First-principles data

formula & space group & case & functional & result \\
\hline
YIr4B4 & P42/n & C substituting for B, 1 in 16 & HSE06 & density of states within about 0.4 eV of the Fermi level 0.208 states/eV per atom \\
Ta$_{3}$Mo & #12 & (100) surface, 13.8 Å slab & N12 & density of states within about 0.2 eV of the Fermi level 1.149 states/eV per atom \\
Eu$_{2}$SO$_{6}$ & #15 & - & HSE06 & largest spin moment on one atom 5.953 μB \\
YPt$_{3}$Ga$_{4}$ & #123 & neutral Y-on-Ga antisite defect (Y$_{\mathrm{Ga}}$), 32-atom simulation cell & r2SCAN & density of states within about 0.4 eV of the Fermi level 0.434 states/eV per atom \\